{"formula": "FeCuC", "sg": "P21/m", "xc": "DFT (r2SCAN)", "maximum local moment m_max [μ_B]": 2.82, "magnitude of the spin polarization at the Fermi level [%]": 48}
{"formula": "monoclinic Ag3CuF6", "sg": "P2_1/c", "xc": "hybrid DFT (HSE06)", "maximum local moment m_max [μ_B]": 1.24, "magnetisation μ0M [T]": 0.00, "FM stabilisation energy against the most favourable competing order [meV per magnetic atom]": -2}
{"formula": "orthorhombic MnCrBO4", "sg": "Pnma", "xc": "r2SCAN+U", "formation enthalpy [eV/atom]": -2.35}
{"formula": "BaI2", "sg": "Fm-3m", "xc": "diffusion Monte Carlo on cohesion (with LDA's fixed nodes)", "diffusion Monte Carlo cohesive energy [eV/atom]": 3.69, "experimental value": "BaI2 (Pnma): cohesive energy = 236.3 kcal/mol"}
{"formula": "trigonal FeHfTe2", "sg": "P3m1", "xc": "DFT (r2SCAN)", "B0 [GPa]": 27}
{"formula": "K2Na2CdSbAs", "sg": "R3m", "case": "(10-11) surface", "xc": "DFT (r2SCAN)", "surface energy per unit area [J/m²]": 0.18}
{"formula": "orthorhombic La3Si3Sb", "sg": "Immm", "xc": "DFT (r2SCAN)", "crystal density [g cm⁻³]": 5.22, "energy relative to competing phases [meV per atom]": 87, "cohesive energy of the solid [eV/atom]": 4.95, "DOS at EF [per eV per atom]": 0.40}
{"formula": "monoclinic SrGaO", "sg": "C2/m", "xc": "DFT (r2SCAN)", "volume [A^3/atom]": 19.9}
{"formula": "orthorhombic Zn3CoTe5", "sg": "Pmn2_1", "xc": "r2SCAN+rVV10", "crystal density [g cm⁻³]": 6.35, "energy relative to competing phases [meV per atom]": 51, "cohesive energy of the solid [eV/atom]": 2.88}
{"formula": "La2NiO4", "sg": "P42/ncm", "case": "(001) surface", "xc": "r2SCAN+U", "surface energy per unit area [J/m²]": 1.14}
{"formula": "cubic LaTm3Se3S3", "sg": "I2_13", "xc": "DFT (r2SCAN)", "remark": "4f moments left out", "magnetization M [μB/atom]": 0.00}
{"formula": "orthorhombic silver orthovanadate", "sg": "Pnma", "xc": "DFT (r2SCAN)", "magnetization M [μB/atom]": 0.00}
{"formula": "CoMn2O5", "sg": "Cmcm", "xc": "r2SCAN+U", "magnetization M [μB/atom]": 0.00}
{"formula": "LaGaO2", "sg": "P21/m", "xc": "DFT (r2SCAN)", "crystal density [g cm⁻³]": 5.65, "energy relative to competing phases [meV per atom]": 164, "cohesive energy of the solid [eV/atom]": 5.73, "DOS at EF [per eV per atom]": 0.03}
{"formula": "tetragonal NiPd3Cu2", "sg": "P4/mmm", "xc": "DFT (PBEsol)", "formation enthalpy [eV/atom]": -0.05}
{"formula": "tetragonal Ca2MgMn2O2N2", "sg": "I4/mmm", "case": "(107) facet", "xc": "DFT (r2SCAN)", "remark": "perhaps lowered by a distortion", "surface energy per unit area [J/m²]": 0.95}